Simulation summary

Within r2SCAN, CrLi3Cs2O4 (space group Ibam, orthorhombic) is found to have a magnetic moment per atom of 0.00 μB per atom.
Within r2SCAN, SnCaSiO5 (space group C2/c, monoclinic) is found to have an optical dielectric constant calculated with r2SCAN of 3.21.
NaNi2As2 (space group I4/mmm) was studied in BEEF-vdW, where its enthalpy of formation equals -0.32 eV per atom.
GeSiP2 (space group R3m, rhombohedral) was studied in r2SCAN, where its average volume per atom equals 22.0 A^3/atom.